Simulation summary

r²SCAN+rVV10 predicts that TaMnAs2F (space group Ima2) has a ρ_calc of 7.61 g/cc, an energy above the lowest-energy combination of other phases of 284 meV atom⁻¹, an E_coh of 4.74 eV per atom and a DOS at the Fermi level of 0.19 per eV per atom.
r²SCAN+U gives V2O3 (space group Pbcn) a calculated smallest direct gap of 0.06 eV. As measured, V2O3 (monoclinic, C2/c) has an optical gap of 0.66 eV (low-temperature insulating phase).
r²SCAN+U+rVV10 gives Rb2MnBr5 (space group No. 123) a ρ_calc of 3.78 g/cc, an energy above the lowest-energy combination of other phases of 43 meV atom⁻¹ and a DOS at the Fermi level of 0.17 per eV per atom.
r²SCAN+rVV10 gives Zr3O4Te2 (space group No. 129) a formation energy per atom of -2.86 eV per atom.
r²SCAN+U predicts that Co3Fe9O16 (space group P2) has a bipolar splitting energy of 0.00 eV.
DFT (r2SCAN) predicts that IrIn4I (space group No. 125) (non-spin-polarized) has a volume per atom of 27.9 Å3/atom.
r²SCAN+D4 gives La2Te3 (space group R-3c) a ρ_calc of 6.35 g/cc and an energy above the lowest-energy combination of other phases of 77 meV atom⁻¹. Measurements on La2Te3 (Th3P4-defect structure, I-43d) find a density of 6.6 g/cm³.
DFT (PBE) predicts that Nd2SnS5 (space group No. 55) (remark: 4f levels left out) has a calculated band gap of 0.00 eV.
DFT (PBE) predicts that Li3Al2 (space group R-3m) has a formation energy per atom of -0.19 eV per atom.
DFT (r2SCAN) gives MnP2O7 (space group P21) a site magnetic moment (max.) of 2.46 μB, a net magnetization of 0.00 T and a lowest energy among non-FM spin configurations, referenced to FM of -5 meV per magnetic atom.
DFT (r2SCAN) gives KAgSe (space group No. 194) a ρ_calc of 4.58 g/cc, an energy above the lowest-energy combination of other phases of -18 meV atom⁻¹ and an E_coh of 2.90 eV per atom. Experiment gives KAgSe (PbFCl type, P4/nmm) a density of 4.84 g/cm³ (X-ray density, X-ray diffraction).
DFT (r2SCAN) predicts that Sr2CoNbO6 (space group No. 225) has a volume per atom of 11.7 Å3/atom.
DFT (r2SCAN) gives CaMnPF (space group No. 129) a magnetic moment per atom of 0.00 μ_B/atom.
hybrid DFT (HSE06) gives RbAlSb2 (space group No. 113) a calculated band gap of 1.78 eV.
DFT (r2SCAN) gives Ca3GdBi3 (space group No. 198) a formation energy per atom of -1.08 eV per atom.
DFT (r2SCAN) predicts that CsAgSiCl6 (space group No. 2) has a magnetic moment per atom of 0.00 μ_B/atom.
DFT (r2SCAN) predicts that CaAu2GaAs (space group No. 107) has a magnetic moment per atom of 0.00 μ_B/atom.
hybrid DFT (HSE06) gives Cs2LiYF6 (space group No. 225) a calculated band gap of 9.52 eV.
DFT (r2SCAN) predicts that Ga3Al2SbAs4 (space group No. 5) has a magnetic moment per atom of 0.00 μ_B/atom.
DFT (PBE) gives SmRu3 (space group No. 221) a volume per atom of 17.0 Å3/atom.
r²SCAN linear response predicts that FeCo3 (space group No. 71) (transition: Curie) has a Weiss constant θ from linear-response J_ij of 2723 K and a linear-response magnon bandwidth W of 1445 meV.
DFT (r2SCAN) gives MoCoNi6 (space group No. 194) a ρ_calc of 9.41 g/cc, an energy above the lowest-energy combination of other phases of 119 meV atom⁻¹, an E_coh of 4.70 eV per atom and a DOS at the Fermi level of 0.96 per eV per atom.
DFT (PBE) gives SnRu2TeS2 (space group No. 4) a formation energy per atom of -0.38 eV per atom.
DFT (r2SCAN) gives Ba4Zn3Ga5 (space group P-6m2) a volume per atom of 28.7 Å3/atom.
DFT (r2SCAN) predicts that Na2Fe(SO4)F2 (space group C2/c) has a formation energy per atom of -2.07 eV per atom.
DFT (r2SCAN) predicts that VPdP8 (space group No. 163) has a ρ_calc of 4.35 g/cc, an energy above the lowest-energy combination of other phases of 50 meV atom⁻¹, an E_coh of 3.91 eV per atom and a DOS at the Fermi level of 0.16 per eV per atom.
DFT (r2SCAN) gives TaV2ReB8 (space group No. 191) a formation energy per atom of -0.48 eV per atom.
r²SCAN+U gives SrFeInO4 (space group No. 160) a site magnetic moment (max.) of 3.66 μB, a net magnetization of 0.00 T and a lowest energy among non-FM spin configurations, referenced to FM of -77 meV per magnetic atom.
DFT (r2SCAN) predicts that MnRuIrSb (space group No. 216) has a site magnetic moment (max.) of 3.91 μB, a net magnetization of 0.95 T, a modulus of the electron spin polarization P(E_F) of 97 % and a lowest energy among non-FM spin configurations, referenced to FM of 100 meV per magnetic atom.
r²SCAN+rVV10 predicts that Cs2MoO2S2 (space group No. 15) has a formation energy per atom of -1.76 eV per atom.
DFT (r2SCAN) predicts that Pd2PbSn3 (space group No. 160) has a magnetic moment per atom of 0.00 μ_B/atom.
DFT (r2SCAN) gives the B2 ScCd(110) surface (space group No. 221) an E_vac − E_F of 3.96 eV.